Simulation summary

scrutinyite (PbO<sub>2</sub>), (001) surface plane, outermost layer O, subsurface Pb
functional: DFT-r2SCAN
azimuthally averaged tensile surface stress: 1.7 N/m

LaAuGe in P63mc, (10-10) surface, ending in Au (out of AuGe) over Ge (out of AuGe) and 2 La
functional: DFT-r2SCAN
azimuthally averaged tensile surface stress: 0.0 N/m

HfZr3Ru4 in R-3m, (11-20) surface, ending in HfZr3Ru4 over HfZr3Ru4
functional: DFT-r2SCAN
azimuthally averaged tensile surface stress: 3.2 N/m

tetragonal Sn<sub>2</sub>Mn<sub>2</sub>Ba(001) in I4/mmm, outermost layer half a layer of Ba, subsurface Sn
functional: DFT-r2SCAN
azimuthally averaged tensile surface stress: 0.2 N/m